## aqueous oxidation of the Si-C bond of Si(OH)3-CH2SiH3 (a cluster model of SiC or SiCO) by HO2⁻, 3 further explicit waters, etchant at 1 mol/L, multistep oxidation
r2SCAN-D4/SMD//B3LYP-D4 results
remark: this method missed its lab check
Δ‡G at 25 °C (greatest increase from the reactants or any preceding local minimum): 74.9 kJ/mol
decadic logarithm of the Eyring–Polanyi rate per bond in s⁻¹ at 25 °C with etchant at 1 mol dm⁻³: -0.3

## Si–N scission of a water-solvated silicon nitride cluster (Si(NH$_2$)$_2$F-NHSiH$_3$) by H$_3$PO$_4$ in combination with the H$_3$O⁺ cation, 3 further explicit waters, etchant at 1 mol/L, its parts already together, an alternative to the lowest path found, associative path
r2SCAN-D4/SMD//B3LYP-D4 results
remark: this method missed its lab check; ωB97M-V's Si-N barriers are far below those from measured etch rates
Δ‡G at 25 °C (greatest increase from the reactants or any preceding local minimum): 48.1 kJ/mol

## attack of HCl in water that splits the Ga–O bond of the anionic gallium silicate model cluster [Ga(OH)$_3$–OSi(OH)$_3$]⁻, 3 further explicit waters, etchant at 1 mol/L, its parts already together, an alternative to the lowest path found, a path on which the metal first binds the new group
ωB97M-V/SMD//B3LYP-D4 results
remark: this method missed its lab check; the vibrations don't confirm a saddle; the metal has fewer neighbors than in many solids, so may react far more easily than its film; the metal may hold too few waters; ωB97M-V's barriers on metals are below measured ones; forms with a further bridge, which can be much lower, were left out
Δ‡G at 25 °C (greatest increase from the reactants or any preceding local minimum): 54.5 kJ/mol

## B-O bond cleavage in B(OH)F-OSi(OH)$_3$ (a borosilicate glass cluster model) by F⁻ in aqueous solution, 3 further explicit waters, etchant at 1 mol/L, associative path
LC-ωPBE-D3(BJ)/SMD//B3LYP-D4 results
remark: this method missed its lab check; rough, as its top isn't a saddle
Δ‡G at 25 °C (greatest increase from the reactants or any preceding local minimum): 98.7 kJ/mol
decadic logarithm of the Eyring–Polanyi rate per bond in s⁻¹ at 25 °C with etchant at 1 mol dm⁻³: -4.5

## Si(NH$_2$)$_3$-NH$_2$ + HCl reaction in water (Si–N bond breaking, silicon nitride cluster model), 3 further explicit waters, etchant at 1 mol/L, its parts already together, an alternative to the lowest path found, associative path
ωB97M-V/C-PCM//B3LYP-D4 results
remark: this method missed its lab check; ωB97M-V's Si-N barriers are far below those from measured etch rates
Δ‡G at 25 °C (greatest increase from the reactants or any preceding local minimum): 68.5 kJ/mol

## the aqueous cleavage of the Si-O bond of Si(OH)2F-OSi(OH)3 (a cluster model of SiO2) by water (helped by H2PO4⁻), 3 further explicit waters, etchant at 1 mol/L, an alternative to the lowest path found, associative path
LC-ωPBE-D3(BJ)/SMD//B3LYP-D4 results
remark: this method missed its lab check
Δ‡G at 25 °C (greatest increase from the reactants or any preceding local minimum): 61.2 kJ/mol

## the aqueous cleavage of the Si-N bond of Si(CH3)2(NH2)-NHSiH3 (a cluster model of SiCN) by water, 3 further explicit waters, in pure water, direct path with no adduct
PBE0-D3(BJ)/SMD//B3LYP-D4 results
remark: this method missed its lab check; a lower path may exist; ωB97M-V's Si-N barriers are far below those from measured etch rates
Δ‡G at 25 °C (greatest increase from the reactants or any preceding local minimum): 117.1 kJ/mol
log10 of the per-bond transition state theory rate in s⁻¹ at 25 °C in pure H2O: -7.7

## the aqueous cleavage of the Si-N bond of SiF3-N(SiH3)2 (a cluster model of silicon nitride) by HF, 3 further explicit waters, etchant at 1 mol/L, associative path
ωB97M-V/SMD//B3LYP-D4 results
remark: this method missed its lab check; ωB97M-V's Si-N barriers are far below those from measured etch rates
Δ‡G at 25 °C (greatest increase from the reactants or any preceding local minimum): 34.0 kJ/mol
decadic logarithm of the Eyring–Polanyi rate per bond in s⁻¹ at 25 °C with etchant at 1 mol dm⁻³: 6.8
log_10 of the per-bond second-order Eyring rate constant (M⁻¹ s⁻¹) at 25 °C in the dilute limit: 6.8

## aqueous-phase scission of the hafnium–oxygen bond in Hf(OH)$_3$-OHf(OH)$_3$ (a molecular model for HfO$_2$) by the OH⁻ ion, 3 further explicit waters, etchant at 1 mol/L, hydrolysis
r2SCAN-D4/SMD//B3LYP-D4 results
remark: this method missed its lab check; the metal has fewer neighbors than in many solids, so may react far more easily than its film; the metal may hold too few waters; ωB97M-V's barriers on metals are below measured ones; forms with a further bridge, which can be much lower, were left out
Δ‡G at 25 °C (greatest increase from the reactants or any preceding local minimum): 48.5 kJ/mol
decadic logarithm of the Eyring–Polanyi rate per bond in s⁻¹ at 25 °C with etchant at 1 mol dm⁻³: 4.3

## the aqueous cleavage of the Ge-Si bond of GeH2(SiH3)-SiH3 (a cluster model of SiGe) by HF2⁻ with NH4⁺, 3 further explicit waters, etchant at 1 mol/L, its parts already together, direct path with no adduct
LC-ωPBE-D3(BJ)/SMD//B3LYP-D4 results
remark: this method missed its lab check; ωB97M-V's barriers for Ge and SiGe are far above those from measured etch rates
Δ‡G at 25 °C (greatest increase from the reactants or any preceding local minimum): 175.3 kJ/mol
log10 of the per-bond transition state theory rate in s⁻¹ at 25 °C with 1 M preformed etchant complex: -17.9

## the aqueous oxidation of the Si-H bond of Si(OSiH3)2(SiH3)-H (a cluster model of silicon's native oxide) by H2O2, 3 further explicit waters, etchant at 1 mol/L, multistep oxidation
r2SCAN-D4/SMD//B3LYP-D4 results
remark: this method missed its lab check
Δ‡G at 25 °C (greatest increase from the reactants or any preceding local minimum): 60.6 kJ/mol
decadic logarithm of the Eyring–Polanyi rate per bond in s⁻¹ at 25 °C with etchant at 1 mol dm⁻³: 2.2

## hydrolytic cleavage of the germanium–oxygen bond of the GeO$_2$ model compound GeCl$_3$-OGeH$_3$ by H$_3$O⁺ in aqueous acid, 3 further explicit waters, etchant at 1 mol/L, associative path
LC-ωPBE-D3(BJ)/SMD//B3LYP-D4 results
remark: this method missed its lab check
Δ‡G at 25 °C (greatest increase from the reactants or any preceding local minimum): 71.3 kJ/mol
decadic logarithm of the Eyring–Polanyi rate per bond in s⁻¹ at 25 °C with etchant at 1 mol dm⁻³: 0.3

## OH⁻-induced Si–C bond scission in SiF$_3$–CH$_3$ (low-k OSG cluster model) in aqueous solution, no further explicit waters, etchant at 1 mol/L, associative path
PBE0-D3(BJ)/SMD//B3LYP-D4 results
remark: this method missed its lab check; with so few waters the separated reactants lie too high, so the etchant seems too reactive
Δ‡G at 25 °C (greatest increase from the reactants or any preceding local minimum): 143.8 kJ/mol
decadic logarithm of the Eyring–Polanyi rate per bond in s⁻¹ at 25 °C with etchant at 1 mol dm⁻³: -12.4

## reaction in which peroxyacetic acid oxidizes the Si–Ge bond of Si(OSiH$_3$)$_2$(GeH$_3$)-GeH$_3$, a molecular model of SiGe underneath its native oxide, in water, 3 further explicit waters, etchant at 1 mol/L, multistep oxidation
PBE0-D3(BJ)/SMD//B3LYP-D4 results
remark: this method missed its lab check; ωB97M-V's barriers for Ge and SiGe are far above those from measured etch rates
Δ‡G at 25 °C (greatest increase from the reactants or any preceding local minimum): 73.2 kJ/mol
decadic logarithm of the Eyring–Polanyi rate per bond in s⁻¹ at 25 °C with etchant at 1 mol dm⁻³: 0.0

## the aqueous cleavage of the B-O bond of B(OH)F-OSi(OH)3 (a cluster model of borosilicate glass) by OH⁻, 3 further explicit waters, etchant at 1 mol/L, an alternative to the lowest path found, associative path
PBE0-D3(BJ)/SMD//B3LYP-D4 results
remark: this method missed its lab check
Δ‡G at 25 °C (greatest increase from the reactants or any preceding local minimum): 72.1 kJ/mol

## the aqueous cleavage of the Si-C bond of Si(OH)2F-CH2SiH3 (a cluster model of SiC or SiCO) by acid hydrolysis with H3O⁺, 3 further explicit waters, etchant at 1 mol/L, direct path with no adduct
DLPNO-CCSD(T)/CBS//B3LYP-D4 plus ωB97M-V/SMD solvation results
remark: this method missed its lab check; probably too high, as the hydronium must stay beside the bond
Δ‡G at 25 °C (greatest increase from the reactants or any preceding local minimum): 178.1 kJ/mol
decadic logarithm of the Eyring–Polanyi rate per bond in s⁻¹ at 25 °C with etchant at 1 mol dm⁻³: -18.4

## Si-O bond-breaking step in wet etching of low-k SiCOH (modeled by the Si(CH$_3$)$_2$(OH)-OH cluster) by HF in water, 3 further explicit waters, etchant at 1 mol/L, an alternative to the lowest path found, direct path with no adduct
DLPNO-CCSD(T)/CBS//B3LYP-D4 plus ωB97M-V/SMD solvation results
remark: this method missed its lab check
Δ‡G at 25 °C (greatest increase from the reactants or any preceding local minimum): 108.7 kJ/mol

## aqueous-phase scission of the silicon–oxygen bond in Si(OSiH$_3$)(OH)$_2$-OH (a molecular model for SiO$_2$) by the HF$_2$⁻ ion, 3 further explicit waters, etchant at 1 mol/L, associative path
r2SCAN-D4/SMD//B3LYP-D4 results
remark: this method missed its lab check
Δ‡G at 25 °C (greatest increase from the reactants or any preceding local minimum): 43.9 kJ/mol
decadic logarithm of the Eyring–Polanyi rate per bond in s⁻¹ at 25 °C with etchant at 1 mol dm⁻³: 5.1

## aqueous-phase water attack that cleaves the Si-O bond of a low-k carbon-doped oxide model (the Si(CH$_3$)(OH)$_2$-OSi(OH)$_3$ cluster), 3 further explicit waters, in pure water, associative path
LC-ωPBE-D3(BJ)/SMD//B3LYP-D4 results
remark: this method missed its lab check
Δ‡G at 25 °C (greatest increase from the reactants or any preceding local minimum): 102.0 kJ/mol
log10 of the per-bond transition state theory rate in s⁻¹ at 25 °C in pure H2O: -5.1

## aqueous-phase scission of the silicon–oxygen bond in SiF$_3$-OSi(OH)$_3$ (a molecular model for SiO$_2$) by the H$_2$F$_3$⁻ ion, 3 further explicit waters, etchant at 1 mol/L, associative path
LC-ωPBE-D3(BJ)/SMD//B3LYP-D4 results
remark: this method missed its lab check
Δ‡G at 25 °C (greatest increase from the reactants or any preceding local minimum): 21.2 kJ/mol
decadic logarithm of the Eyring–Polanyi rate per bond in s⁻¹ at 25 °C with etchant at 1 mol dm⁻³: 9.1

## the aqueous cleavage of the P-F bond of [PH(O)2-F]⁻ by OH⁻, 3 further explicit waters, etchant at 1 mol/L, direct path with no adduct
PBE0-D3(BJ)/SMD//B3LYP-D4 results
remark: this method missed its lab check; continuum solvation is poor at so high a charge
Δ‡G at 25 °C (greatest increase from the reactants or any preceding local minimum): 85.5 kJ/mol
decadic logarithm of the Eyring–Polanyi rate per bond in s⁻¹ at 25 °C with etchant at 1 mol dm⁻³: -2.2

## wet-chemical oxidation of the Si-H bond in SiH$_2$F-H with an aqueous H$_2$O$_2$ solution, 3 further explicit waters, etchant at 1 mol/L, multistep oxidation
ωB97M-V/SMD//B3LYP-D4 results
remark: this method missed its lab check
Δ‡G at 25 °C (greatest increase from the reactants or any preceding local minimum): 101.3 kJ/mol
decadic logarithm of the Eyring–Polanyi rate per bond in s⁻¹ at 25 °C with etchant at 1 mol dm⁻³: -4.9
log_10 of the per-bond second-order Eyring rate constant (M⁻¹ s⁻¹) at 25 °C in the dilute limit: -4.9

## Si–Si bond scission by OH⁻ in water for the silicon model cluster Si(SiH$_3$)$_2$F–SiH$_3$, 3 further explicit waters, etchant at 1 mol/L, associative path
r2SCAN-D4/SMD//B3LYP-D4 results
remark: this method missed its lab check; rough, as its top isn't a saddle
Δ‡G at 25 °C (greatest increase from the reactants or any preceding local minimum): 24.0 kJ/mol
decadic logarithm of the Eyring–Polanyi rate per bond in s⁻¹ at 25 °C with etchant at 1 mol dm⁻³: 8.6

## SiH(GeH$_3$)$_2$-H + H2O (aqueous Si-H cleavage, SiGe cluster model), 3 further explicit waters, in pure water, direct path with no adduct
r2SCAN-D4/SMD//B3LYP-D4 results
remark: this method missed its lab check
Δ‡G at 25 °C (greatest increase from the reactants or any preceding local minimum): 115.0 kJ/mol
log10 of the per-bond transition state theory rate in s⁻¹ at 25 °C in pure H2O: -7.3

## wet-etch step in which aqueous HF$_2$⁻ cleaves SiF$_3$-H at the Si-H bond, 3 further explicit waters, etchant at 1 mol/L, associative path
DLPNO-CCSD(T)/CBS//B3LYP-D4 plus ωB97M-V/SMD solvation results
remark: this method missed its lab check; rough, as its top isn't a saddle
Δ‡G at 25 °C (greatest increase from the reactants or any preceding local minimum): 32.0 kJ/mol
decadic logarithm of the Eyring–Polanyi rate per bond in s⁻¹ at 25 °C with etchant at 1 mol dm⁻³: 7.2

## the aqueous cleavage of the Ga-P bond of Ga(OH)2(H2O)-PH2 (a cluster model of GaP) by OH⁻, no further explicit waters, etchant at 1 mol/L, hydrolysis
PBE0-D3(BJ)/SMD//B3LYP-D4 results
remark: this method missed its lab check; the metal has fewer neighbors than in many solids, so may react far more easily than its film; the metal may hold too few waters; with so few waters the separated reactants lie too high, so the etchant seems too reactive; ωB97M-V's barriers on metals are below measured ones
Δ‡G at 25 °C (greatest increase from the reactants or any preceding local minimum): 96.6 kJ/mol
decadic logarithm of the Eyring–Polanyi rate per bond in s⁻¹ at 25 °C with etchant at 1 mol dm⁻³: -4.1

## cleavage of the Si–Ge bond by H$_3$PO$_4$ in water for the SiH$_2$(GeH$_3$)-GeH$_3$ cluster model of SiGe, 3 further explicit waters, etchant at 1 mol/L, an alternative to the lowest path found, direct path with no adduct
ωB97M-V/C-PCM//B3LYP-D4 results
remark: this method missed its lab check; ωB97M-V's barriers for Ge and SiGe are far above those from measured etch rates
Δ‡G at 25 °C (greatest increase from the reactants or any preceding local minimum): 122.4 kJ/mol

## Si-Si scission by HF(aq) (Si model cluster: SiH$_2$(OH)-Si(OH)$_3$), 3 further explicit waters, etchant at 1 mol/L, associative path
DLPNO-CCSD(T)/CBS//B3LYP-D4 plus ωB97M-V/SMD solvation results
remark: this method missed its lab check
activation free energy at 25 °C (largest rise from the reactants or any earlier minimum, on or off the pathway): 98.6 kJ/mol
decadic logarithm of the Eyring–Polanyi rate per bond in s⁻¹ at 25 °C with etchant at 1 mol dm⁻³: -4.5

## aqueous-phase scission of the silicon–oxygen bond in Si(OSiH$_3$)F$_2$-OSiH$_3$ (a molecular model for SiO$_2$) by the H$_2$F$_3$⁻ ion, 3 further explicit waters, etchant at 1 mol/L, an alternative to the lowest path found, associative path
ωB97M-V/C-PCM//B3LYP-D4 results
remark: this method missed its lab check
Δ‡G at 25 °C (greatest increase from the reactants or any preceding local minimum): 45.2 kJ/mol

## breaking of the silicon-silicon bond in SiH$_2$(SiH$_3$)-SiH$_3$ (a molecular model of silicon) by the F⁻ ion in water, 3 further explicit waters, etchant at 1 mol/L, associative path
ωB97M-V/C-PCM//B3LYP-D4 results
remark: this method missed its lab check; rough, as its top isn't a saddle
Δ‡G at 25 °C (greatest increase from the reactants or any preceding local minimum): 94.7 kJ/mol
decadic logarithm of the Eyring–Polanyi rate per bond in s⁻¹ at 25 °C with etchant at 1 mol dm⁻³: -3.8

## water-induced Si–Si bond scission in the Si(SiH$_3$)$_2$(OH)-SiH$_3$ cluster model of silicon in aqueous solution, 2 further explicit waters, in pure water, direct path with no adduct
LC-ωPBE-D3(BJ)/SMD//B3LYP-D4 results
remark: this method missed its lab check
Δ‡G at 25 °C (greatest increase from the reactants or any preceding local minimum): 135.1 kJ/mol
log10 of the per-bond transition state theory rate in s⁻¹ at 25 °C in pure H2O: -10.9

## Si–Si bond oxidation by H$_2$O$_2$ in the presence of HCl in water (SiH(SiH$_3$)$_2$-SiH$_3$ cluster model of Si), 3 further explicit waters, etchant at 1 mol/L, its parts already together, one-step oxidation
PBE0-D3(BJ)/SMD//B3LYP-D4 results
remark: this method missed its lab check
Δ‡G at 25 °C (greatest increase from the reactants or any preceding local minimum): 127.9 kJ/mol
log10 of the per-bond transition state theory rate in s⁻¹ at 25 °C with 1 M preformed etchant complex: -9.6